Simulation summary

## Zn4MgTe2Se3 (#8)
rev-vdW-DF2 results
hole eff. mass (directional harmonic avg.): 0.219 mₑ

## Au4Cu (I4/mmm)
hybrid DFT (HSE06) results
density of states within about 0.2 eV of the Fermi energy: 0.213 states/eV per atom

## Si4C3Ge (#25), +2% biaxial strain in the (001) plane
DFT (LDA) results
V/N: 12.2 Å³ per atom

## CdCuAgSiSe4 (#82), on the lattice of AgCuCdGeSe4
DFT (r2SCAN) results
mean nearest-neighbour (NN) spacing: 2.424 angstrom
average distance from the Si site to its 4 nearest neighbors: 2.316 angstrom

## Sn2Rh (#140)
r²SCAN+rVV10 results
density of states within about 0.2 eV of the Fermi energy: 0.360 states/eV per atom

## EuMn2P2 (P-3m1), on the lattice of EuMn2As2
hybrid DFT (HSE06) results
maximum local spin moment: 7.048 μ_B

## Bi2ScAlO6 (R3)
MS1 results
remark: doubtful
hole eff. mass (directional harmonic avg.): 2.029 mₑ

## rock-salt cesium fluoride (#225), +0.8% uniaxial strain along [001]
DFT (r2SCAN) results
crystallographic density D_x: 4.616 g/cm³
mean nearest-neighbour (NN) spacing: 3.002 angstrom
minimum first-shell distance around F: 3.002 angstrom
maximum first-shell bond length around fluorine: 3.031 angstrom
strain averaged over the two transverse directions: -0.154 %
experiment: unstrained CsF (Fm-3m): density = 4.64 g/cm³ (single crystal)

## Cs2Sb2STe2Se (#1), on the lattice of Rb2Sb2STe2Se
DFT (r2SCAN) results
minimum optical phonon frequency ω_min at the Γ point (imaginary modes negative): 16.11 cm^-1
ε_∞ (isotropic average): 6.248
orientationally averaged refractive index in the long-wavelength limit: 2.500

## Zn2HgMg2Te5 (#160), +4.5% shear strain between [0001] and [11-20]
DFT-PBEsol results
remark: without LO-TO splitting
highest Γ-point phonon frequency: 280 cm^-1

## CuIrSr2N2 (#47)
MACE-MPA-0 (machine-learned potential) results
V/N: 18.4 Å³ per atom

## B2 FeCo, +1.2% biaxial strain in the (110) plane
HISS results
net magnetization: 2.50 μ_B/atom
experiment: unstrained FeCo (Pm-3m): saturation moment per atom = 2.5 μB (0 K)

## TaNbCo4Al6 (I4/mmm), -0.5% biaxial strain in the (100) plane
BEEF-vdW results
calculated bandgap: 0.00 eV

## HZO (HfZrO4) (#7), -1% biaxial strain in the (001) plane
DFT (r2SCAN) results
ΔE vs. the undeformed cell: 3.078 meV/atom
average in-plane stress (σ_xx + σ_yy)/2 (tensile > 0): -4.384 GPa

## FePSe (#31)
hybrid DFT (HSE06) results
calculated bandgap: 0.00 eV

## NiFe5 (#123), -3% uniaxial strain along [001]
PET-OMat-S (machine-learned potential) results
remark: not the ground state
minimum optical phonon frequency ω_min at the Γ point (imaginary modes negative): 74.32 cm^-1

## V3Ti2CN4 (#187), on the lattice of Ti2Nb3CN4
DFT (r2SCAN) results
net magnetization: 0.14 μ_B/atom

## HfNi4Pt (F-43m)
DFT (r2SCAN) results
crystallographic density D_x: 13.44 g/cm³
mean nearest-neighbour (NN) spacing: 2.494 angstrom
a: 6.699 angstrom
average distance from the Ni site to its 6 nearest neighbors: 2.368 angstrom

## Mn2Fr2BrCl5 (#38), +1.6% uniaxial strain along [100]
DFT-PBEsol results
remark: not the ground state
net magnetization: 1.00 μ_B/atom

## Sn2Zn2LaBa (#164)
DFT (LDA) results
density of states within about 0.2 eV of the Fermi energy: 0.517 states/eV per atom

## Ca4ZnSe5 (R-3m)
MACE-MPA-0 (machine-learned potential) results
remark: without LO-TO splitting
highest Γ-point phonon frequency: 257 cm^-1

## Al3NPAs (#44), -2% biaxial strain in the (001) plane
DFT (r2SCAN) results
ΔE vs. the undeformed cell: 7.256 meV/atom
average in-plane stress (σ_xx + σ_yy)/2 (tensile > 0): -3.441 GPa

## K4SnPbSe2Te2 (Pm)
rev-vdW-DF2 results
remark: doubtful: it includes the strain energy of another functional's geometry
ΔE_mix vs. P21/m K2PbSeTe and P21/m K2SnSeTe: -0.169 meV/atom

## MgIn (#123)
SevenNet-0 (machine-learned potential) results
E_form: -0.08 eV per atom